DFT results

With HSE, we obtain for Ba2 Ca1 O4 Sr1 [P4/mmm] an electron band mass of 0.51 m_e.
With vdW-DF-cx, we obtain for BaSrZr2O6 [Imm2] an electron band mass of 0.64 m_e.
Calculations on As1 Ga3 In2 P4 [Cm] with r²SCAN yield an electron band mass of 0.09 m_e.
Calculations on Hf1 Pt1 S6 Sn1 [Cm] with r2SCAN+D3(BJ) yield an electron band mass of 1.11 m_e.
With r²SCAN, we obtain for PtSnS [Pca21] an electron band mass of 0.22 m_e.
With LDA, we obtain for Ga1 N6 Sc5 [C2/m] (remark: doubtful) an electron band mass of 0.28 m_e.
With r²SCAN, we obtain for Mg1 Te1 [Cmc2₁] an electron band mass of 0.19 m_e.
With GGA-PBEsol, we obtain for Al6 As4 P1 Sb1 [Cm] (remark: doubtful) an electron band mass of 0.32 m_e.